How well do first-principles methods describe rock-salt AgF (Fm-3m)?

Direct gap. In the lab it is 4.63 eV (smallest direct gap, single crystal, direct transition at zone centre). Calculations give 3.11 eV with PBEsol-1/2, on the r2SCAN structure, 3.33 eV with B3LYP, 3.05 eV with HSE06 hybrid DFT, 1.29 eV with RPBE, 4.67 eV with QSGW with the vertex, 4.06 eV with HISS, on the r2SCAN structure, 3.81 eV with PBE0, 3.05 eV with HSE06+D3, 1.57 eV with LAK, 2.91 eV with HSE06 with spin-orbit coupling, on the r2SCAN structure, 2.48 eV with GLLB-SC, on the r2SCAN structure, 2.90 eV with HSEsol, 1.40 eV with BEEF-vdW and 2.50 eV with r2SCANh.

Lattice constant a. Measurements give 4.93 Å (NaCl type). Calculations give 4.936 Å with vdW-DF3-opt2, 4.881 Å with DFT (PBEsol), 5.055 Å with B3LYP, 4.926 Å with HSE06+D3, 4.992 Å with revPBE+D3, 4.919 Å with r2SCAN meta-GGA, 5.101 Å with BEEF-vdW, 4.992 Å with PBE0, 4.893 Å with r2SCAN+D3, 4.998 Å with HSE06 hybrid DFT, 5.119 Å with vdW-DF2, 4.79 Å with DFT-LDA, 5.014 Å with DFT (PBE) and 4.885 Å with OFR2.

Bulk modulus. Experiment gives 61 GPa (6-coordinated). Calculations give 57.34 GPa with PET-OMat-S (machine-learned potential) and 75 GPa with r2SCAN meta-GGA.